Calculated properties

1. a-InGaZnO<sub>4</sub> (cooling rate 270 K/ps), O atom (bonded to 2 In and 1 Ga at 1.81 to 2.26 Å), sample 1, generated by quenching, no defect introduced: DFT-r2SCAN (remark: such values missed their lab check; a learned potential made the glass) ¹⁷O C_Q 5.21 MHz, EFG tensor asymmetry 0.84
2. non-crystalline In-Zn oxide of metal composition In:Zn = 1:1, O atom (bonded to 2 In and 1 Zn at 1.93 to 2.13 Å), sample 3, generated by quenching, no defect introduced: HSE06 on r2SCAN geometries (remark: such values missed their lab check; a learned potential made the glass) ¹⁷O C_Q 5.53 MHz